Computed values

## As2BaCu2MnO2Sr (space group I4mm, #107)
r²SCAN results
local magnetic moment on Mn: 3.64 Bohr magnetons
local magnetic moment on Cu: -0.06 Bohr magnetons
local magnetic moment on O: 0.04 Bohr magnetons

## Sc2ZrGa (space group P4/mmm)
r²SCAN results
local magnetic moment on Sc: 0.41 Bohr magnetons
local magnetic moment on Zr: 0.71 Bohr magnetons
local magnetic moment on Ga: -0.07 Bohr magnetons

## CoZn15 (space group P-6m2)
r²SCAN results
local magnetic moment on Co: 1.20 Bohr magnetons

## Ge4MnPt3Sr2 (space group P-4m2, #115)
r²SCAN results
local magnetic moment on Mn: 3.80 Bohr magnetons

## PPt5V (space group P4/mmm, #123)
r²SCAN results
local magnetic moment on V: 1.90 Bohr magnetons

## Ac6MnS14Si2 (space group P3, #143)
r2SCAN+rVV10 results
local magnetic moment on Mn: 4.38 Bohr magnetons

## NiP4Ru (space group P2/m, #10)
r²SCAN results
local magnetic moment on Ru: 0.22 Bohr magnetons

## Sr2MnCrO6 (space group Fm-3m)
r2SCAN+U results
local magnetic moment on Mn: 2.47 Bohr magnetons
local magnetic moment on Cr: -1.75 Bohr magnetons
local magnetic moment on O: 0.04 Bohr magnetons

## Fe2Pt9Au (space group P4/mmm)
r²SCAN results
local magnetic moment on Fe: 3.56 Bohr magnetons

## Cl6MnSc (space group C2, #5)
r2SCAN+U+rVV10 results
local magnetic moment on Mn: 3.77 Bohr magnetons

## CeI6In2Rb (space group R3, #146)
r2SCAN+U results
local magnetic moment on Ce: 1.03 Bohr magnetons

## Ba2Mg6CuZn (space group Fm-3m)
r²SCAN results
local magnetic moment on Ba: 0.20 Bohr magnetons
local magnetic moment on Cu: 0.03 Bohr magnetons
local magnetic moment on Zn: -0.03 Bohr magnetons

## Fe3Co (space group P4/nmm)
r²SCAN results
local magnetic moment on Co: 1.92 Bohr magnetons

## CeClS (space group Pbca, #61)
r2SCAN+rVV10 results
local magnetic moment on Ce: 0.99 Bohr magnetons

## Mg3ZrFe8 (space group R3m)
r²SCAN results
local magnetic moment on Zr: -0.77 Bohr magnetons

## MgUCl6 (space group C2/m)
r2SCAN+rVV10 results
local magnetic moment on U: 1.87 Bohr magnetons

## CuSe4V2 (space group Fd-3m, #227)
r²SCAN results
local magnetic moment on Cu: -0.16 Bohr magnetons
local magnetic moment on V: 1.73 Bohr magnetons
local magnetic moment on Se: -0.13 Bohr magnetons

## Pt2RuTa (space group I4/mmm, #139)
r²SCAN results
local magnetic moment on Ta: -0.09 Bohr magnetons
local magnetic moment on Ru: 0.87 Bohr magnetons
local magnetic moment on Pt: 0.21 Bohr magnetons

## Gd3Pt4 (space group R-3, #148)
r²SCAN results
local magnetic moment on Gd: 7.03 Bohr magnetons

## Cl6CuMnTl (space group C2, #5)
r2SCAN+U+rVV10 results
local magnetic moment on Cu: 0.57 Bohr magnetons
local magnetic moment on Mn: 3.81 Bohr magnetons

## Co3NiY2 (space group R-3m, #166)
r²SCAN results
local magnetic moment on Y: -0.24 Bohr magnetons
local magnetic moment on Co: 1.57 Bohr magnetons
local magnetic moment on Ni: -0.17 Bohr magnetons

## K2Pu2Cl7 (space group Cmmm)
r2SCAN+U results
local magnetic moment on Pu: 5.17 Bohr magnetons

## NpPaPu2S4 (space group P2/m, #10)
r²SCAN results
local magnetic moment on Pa: -0.73 Bohr magnetons
local magnetic moment on Np: 3.68 Bohr magnetons

## BaCoMnP2 (space group I-4m2, #119)
r²SCAN results
local magnetic moment on Ba: 0.03 Bohr magnetons
local magnetic moment on Mn: 3.13 Bohr magnetons
local magnetic moment on Co: -1.41 Bohr magnetons
local magnetic moment on P: -0.08 Bohr magnetons

## Gd2(C3H2O6)3·6H2O (space group R32, #155)
r2SCAN+rVV10 results
local magnetic moment on Gd: 6.89 Bohr magnetons

## Ac3CdK4O8 (space group C2/m, #12)
r²SCAN results
local magnetic moment on Cd: 0.03 Bohr magnetons

## BaNiPu2N4 (space group Cmcm)
r²SCAN results
local magnetic moment on Ni: -0.99 Bohr magnetons
local magnetic moment on Pu: 3.49 Bohr magnetons

## Ga2MnSc (space group Cmcm, #63)
r²SCAN results
local magnetic moment on Sc: -0.19 Bohr magnetons
local magnetic moment on Mn: 3.51 Bohr magnetons
local magnetic moment on Ga: -0.05 Bohr magnetons

## MnTiGeO6 (space group P42nm)
r2SCAN+U results
local magnetic moment on Mn: 2.60 Bohr magnetons

## IrNi4Ti (space group F-43m, #216)
r²SCAN results
local magnetic moment on Ti: -0.28 Bohr magnetons
local magnetic moment on Ni: 0.46 Bohr magnetons
local magnetic moment on Ir: 0.36 Bohr magnetons

## O12Sb4V (space group P1, #1)
r2SCAN+U results
local magnetic moment on V: 0.78 Bohr magnetons

## LaY5In3 (space group P63/mcm)
r²SCAN results
local magnetic moment on La: 0.47 Bohr magnetons
local magnetic moment on In: -0.05 Bohr magnetons